Computed values

## Bi3SbTe6 (R-3m), C at an interstitial site (C_i)
r2SCAN+rVV10, against HSE06's band edges results
donor depth below E_c: 0.46 eV

## zinc-blende CdTe, S at an interstitial site (S_i)
r2SCAN, against HSE06's band edges results
donor depth below E_c: 1.30 eV
depth ΔE of the deepest defect level from the closer of E_c and E_v: 0.22 eV

## Ag2CdSnSeS3 (Cm), substitutional Co impurity at the Ag site (CoAg)
r2SCAN+rVV10, against HSE06's band edges results
donor depth below E_c: 0.14 eV
depth ΔE of the deepest defect level from the closer of E_c and E_v: 0.14 eV

## Y3InO6 (R-3), H at an interstitial site (H_i)
r2SCAN, against HSE06's band edges results
donor depth below E_c: 1.59 eV
depth ΔE of the deepest defect level from the closer of E_c and E_v: 1.59 eV
acceptor level position above E_v: 3.61 eV
E_f(H_i⁺) at the VBM referenced to H2(g): -1.74 eV